Calculated properties

Task: estimate the PBEsol result for orthorhombic KMn2F7 (potassium manganese fluoride) in Cmmm, #65.
Answer: density of electronic states g(E) within roughly 0.2 eV on either side of the Fermi level 0.170 states/eV per atom, near-E_F spin polarization 100 % and largest local magnetic moment (spin contribution) 3.419 Bohr magnetons